We ran r2SCAN+rVV10 on the 180° domain boundary on (11-20) in wurtzite Al0.667Ga0.333N ((11-20) armchair IDB, one 240-site random-alloy cell) (remark: not checked against measurements) and found that its domain-wall energy is 334 mJ/m² and its average barrier to domain-wall displacement by one step with the wall constrained to stay planar is 319 mJ/m².
When the 180° DW on (100) in tetragonal PbTiO3 (with a and b clamped to SrTiO3) is calculated with r²SCAN (remark: not checked against measurements), the domain-wall energy is 244.2 mJ/m², the areal energy barrier for rigid domain-wall motion by one step is 203.1 mJ/m² and the domain-to-domain polarization change, ΔP is 207.1 μC/cm2.
We ran HSE06 on r2SCAN+rVV10 geometries on the 180° domain wall on (010) in polar orthorhombic (Pca21) HfO2 (tetragonal displacement pattern conserved, polar layers translated by 1/2 unit cell, (ε_a, ε_b) = (-1.5%, 0%) perpendicular to P) (remark: not checked against measurements) and found that its domain-wall energy is 355.5 mJ/m² and its E_b for whole-wall migration by one step, oxygen staying within its cation tetrahedron is 118.6 mJ/m².
We ran r²SCAN on the 180° domain wall on (10-10) in R3c LiTaO3 (the X wall, at -3% biaxial strain across the polar axis) (remark: not checked against measurements) and found that its domain-wall energy is 115.7 mJ/m², its areal energy barrier for rigid domain-wall motion by one step is 27.8 mJ/m² and its domain-to-domain polarization change, ΔP is 137.3 μC/cm2.
We ran PBEsol on the 180° domain wall on (010) in polar orthorhombic (Pca21) ZrO2 (with the tetragonal pattern kept and the polar layers shifted by half a cell, strained across the polar axis by +3% along a and 0% along b) (remark: not checked against measurements) and found that its domain-wall energy is 242.6 mJ/m², its E_b for whole-wall migration by one step, oxygen staying within its cation tetrahedron is 21.1 mJ/m² and its polarization discontinuity across the wall, O retained in its cation tetrahedron is 95.3 μC/cm2.
When the 180° domain wall on (100) in tetragonal Pb0.833Sr0.167TiO3 (one random arrangement of 180 sites) is calculated with LDA on r2SCAN+rVV10 geometries (remark: not checked against measurements), the domain-wall energy is 149 mJ/m².
When the 180° domain wall on (010) in polar orthorhombic (Pca21) Hf0.625Zr0.375O2 (Pbca-type wall with reversal of the tetragonal pattern, polar layer facing polar layer, one random supercell of 168 sites) is calculated with PBEsol on r2SCAN+rVV10 geometries (remark: not checked against measurements), the domain-wall energy is -24 mJ/m² and the mean barrier for the wall to move one step, held flat (with oxygen staying in its cation tetrahedron) is 550 mJ/m².
When the 180° domain wall on (010) in polar orthorhombic (Pca21) Hf0.964Y0.018Nb0.018O2 (with the tetragonal pattern reversed and the polar layers in register, which is locally Pbca, one random arrangement of 168 sites) is calculated with PBEsol on r2SCAN+rVV10 geometries (remark: not checked against measurements), the domain-wall energy is -24 mJ/m².
When the 180° domain boundary on (11-20) in wurtzite CuI ((11-20) armchair IDB, ε_xx = ε_yy = -3% with z ∥ c) is calculated with LDA on r2SCAN+rVV10 geometries (remark: not checked against measurements; a lower form on the path isn't counted), the domain-wall energy is -19.2 mJ/m².
When the 180° domain wall on (11-20) in wurtzite SiC (the armchair inversion boundary, at -2% biaxial strain across the polar axis) is calculated with r²SCAN (remark: not checked against measurements), the domain-wall energy is 583.6 mJ/m², the areal energy barrier for rigid domain-wall motion by one step is 647.7 mJ/m² and the domain-to-domain polarization change, ΔP is 399.5 μC/cm2.
When the 180° domain wall on (11-20) in wurtzite Al0.333Sc0.333Ga0.333N (the armchair inversion boundary, one random arrangement of 240 sites) is calculated with LDA on r2SCAN+rVV10 geometries (remark: not checked against measurements), the domain-wall energy is 202 mJ/m² and the average barrier to domain-wall displacement by one step with the wall constrained to stay planar is 189 mJ/m².
We ran r²SCAN on the 180° domain wall on (100) in polar orthorhombic (Pca21) Hf0.5Zr0.5O2 (with the tetragonal pattern reversed and the polar layers in register, cations ordered in planes that alternate along c, at -3% biaxial strain across the polar axis) (remark: not checked against measurements) and found that its domain-wall energy is 122.8 mJ/m², its activation energy for concerted one-step motion of the full wall with oxygen crossing the cation plane is 53.7 mJ/m² and its polarisation change across the domain wall, with oxygen crossing the cation plane is 131.4 μC/cm2.